Simulation summary

compound  system  theory  remark  lower limit of the ALD temperature window (scanned from 50 to 400 °C) [°C]
thermal CpCo(CO)2 + H₂O ALD process for Co on the Co(0001) surface  doses: 10 Pa for 2 s then 100 Pa for 10 s, with 5 s purges  a mean-field microkinetic model on r2SCAN+rVV10//rev-vdW-DF2 (worse than guessing on published processes)  this model missed its lab check; the model has no sink for the precursor's carbon, so any that stays limits growth  325
AB-type thermal ALD process for Ru on Ru(101̄1) (A = Ru(acac)2(CO)₂, B = HCOOH)  doses: 10 Pa for 2 s then 100 Pa for 10 s, with 5 s purges, acac: acetylacetonate  a mean-field microkinetic model on rev-vdW-DF2 (worse than guessing on published processes)  this model missed its lab check; the precursor already loosens a ligand as it lands; the model has no sink for the precursor's carbon, so any that stays limits growth; rests on which adsorbates are assumed to crowd each other; the precursor may go on decomposing, so the real window may end far lower; the film may be impure  325